{"compound": "Ge4TeSe3", "space_group": "Pmn21", "system": "Se vacancy, site 2a at 0 0.76 0.03, in the growth that favours it most", "method": "r²SCAN+rVV10 with HSE06 band edges", "remark": "further charges may be stable; By its imaginary polar vibration the perfect crystal would distort at 0 K, and these numbers are for the undistorted form", "formation energy with Fermi level at valence band top (charge +2) [eV]": 1.27, "formation energy with Fermi level at valence band top (charge 0) [eV]": 1.52, "formation energy with Fermi level at valence band top (charge -2) [eV]": 1.69}